Simulation summary

C, 2D form, +3% uniaxial strain along a shortest lattice vector by LDA (remark: doubtful) => work function φ 4.6 eV
TiSeTe, 2D form by HSEsol (remark: doubtful: this k-mesh is coarse for a metal) => work function φ 4.8 eV
NiFePBr, 2D form, +1.6% uniaxial strain in its plane, at right angles to a shortest lattice vector by r²SCAN (remark: doubtful) => work function φ 4.9 eV
HfSeTe, 2D form by WC => work function φ 4.8 eV
Ge2PbC3, 2D form, +1.2% biaxial strain in its plane by RPBE (remark: doubtful) => work function φ 4.0 eV
MoVS4 (molybdenum vanadium sulfide), 2D form by vdW-DF => work function φ 6.1 eV
ZnSiS3, 2D form by LDA (remark: doubtful) => work function φ 5.3 eV
SbNbTe4, 2D form, +3% uniaxial strain in its plane, at right angles to a shortest lattice vector by LDA => work function φ 4.7 eV
GeBi2Se2Te2, 2D form, +2% uniaxial strain in its plane, at right angles to a shortest lattice vector, other dimensions held by r²SCAN (remark: doubtful) => work function φ 4.6 eV
TaSnS4 (tantalum tin sulfide), 2D form, -1.5% uniaxial strain in its plane, at right angles to a shortest lattice vector by LDA => work function φ 5.7 eV
AgGaSSe, 2D form, on the lattice of InGaSSe by PBE (remark: doubtful) => work function φ 4.9 eV
Hf2V2S3Se5, sheet by LDA => work function φ 5.7 eV